DFT results

compound & space group & case & theory & remark & result & measured \\
\hline
CsLiMoS4 & F-43m & - & PBEsol & - & volume 39.5 Å³ per atom & - \\
PbSrO$_{3}$ & Imma & - & PBE & - & energy relative to the Cmcm structure -2.31 meV/atom & - \\
Ta3Nb2VN6 & Pm & - & PBE & - & lattice constant a 5.815 Å; lattice constant b 2.932 Å; lattice constant c 7.634 Å; density 11.27 g/cm³; mean distance to the nearest neighbour 2.187 Å; β of the conventional cell 102.1 ° & - \\
InZn$_{2}$AgSe$_{4}$ & Pm & -2.4% biaxial strain in the (001) plane & LDA & - & longest distance from In to its first shell of neighbours 2.604 Å; strain normal to the (001) plane 2.777 % & - \\
SiHfS4 & Cmmm & - & LDA & - & density of states within about 0.2 eV of the Fermi level 0.136 states/eV per atom & - \\
A-type Lu$_{2}$O$_{3}$ & - & +1.6% uniaxial strain along [0001] & PBE & - & lattice constant a 3.551 Å; lattice constant c 5.855 Å; density 10.34 g/cm³; mean distance to the nearest neighbour 2.215 Å; shortest distance from Lu to its first shell of neighbours 2.139 Å; longest distance from Lu to its first shell of neighbours 2.522 Å & unstrained Lu2O3 (cubic, Ia-3): density = 9.423 g/cm³ (theoretical density) \\
CdPbSTe & R3m & - & PBE & - & lowest optical phonon at the zone centre (negative if imaginary) 46.41 cm⁻¹ & - \\
PbFe2HfO6 & R32 & - & PBE & not the ground state & calculated band gap 0.00 eV & - \\
WNbTe₄ & - & two-dimensional structure & rSCAN & - & calculated band gap 0.00 eV & - \\
Fe$_{2}$VTi & P4/mmm & +2% biaxial strain in the (001) plane & PBEsol & - & strain normal to the (001) plane -1.917 % & - \\
CuMg$_{5}$O$_{6}$ & P2/m & - & RPBE & - & density of states within about 0.4 eV of the Fermi level 0.201 states/eV per atom; spin polarisation near the Fermi level -84.14 %; largest spin moment on one atom 0.578 μB & - \\
ScBN2 & P3m1 & on the lattice of AlBN2 & PBE0 & - & calculated band gap 3.62 eV & - \\